Calculated properties

We ran DFT-LDA on TlPbI3 (space group #221) and found that its modulus of rigidity (Hill average) is 6.94 GPa, its VRH Young's modulus is 18.87 GPa, its single-crystal elastic constant C11 is 57.35 GPa, its single-crystal elastic constant C12 is 4.86 GPa and its single-crystal elastic constant C44 is 1.53 GPa.

We ran PBE+D3 on Cu2InAlO4 (space group #187) (under 4 GPa pressure) (remark: doubtful: the differences between the cells may be largely numerical noise or rounding) and found that its conduction-band effective mass is 0.61 m₀.